Compound	Symmetry	Case	Functional	Remark	Energy difference ΔE with respect to the Cmmm phase [meV per atom]
O5Ta2	Cmmm	relaxed from P2/m	LDA	-	0.00
Nb2O5	I4/mmm	-	SevenNet-0+D3(BJ) (machine-learned potential)	-	141.4
BiO4Ta	I41/a	-	PBEsol	-	-106.7
AgAl	R-3m	starting model isostructural with CuPt	LDA	doubtful: it includes the strain energy of another functional's geometry	-62.93
FeRu	Pm-3m	-	WC	doubtful: it includes the strain energy of another functional's geometry	-99.45
AgCo	Pm-3m	-	r²SCAN	doubtful: it includes the strain energy of another functional's geometry	150.8